DFT results

r2SCAN+rVV10 shifted to the HSE06 gap predicts that HgH2F5 in P1 has a n (E ∥ a, λ = 589 nm) of 1.56, a 589 nm refractive index for polarization 40° off the c-axis of 1.90 and an index of refraction at 589 nm along a principal axis tilted 35° from b of 2.12.